First-principles data

With r2SCAN+rVV10, we obtain for KGe2N3 in Cmc21 a largest acousto-optic figure of merit for longitudinal sound of 5.61 10⁻¹⁵ s³/kg, a largest Brillouin figure n⁷p²/ρv of 99.0 10⁻⁹ m² s/kg, a change of the mean refractive index with pressure of -5.74 10⁻³ per GPa and a largest stress-optic coefficient of 7.16 per TPa.

With r2SCAN+rVV10, we obtain for O5PaTa in C2/c a largest acousto-optic figure of merit for longitudinal sound of 2.99 10⁻¹⁵ s³/kg, a largest Brillouin figure n⁷p²/ρv of 97.0 10⁻⁹ m² s/kg, a change of the mean refractive index with pressure of -0.21 10⁻³ per GPa and a largest stress-optic coefficient of 7.51 per TPa.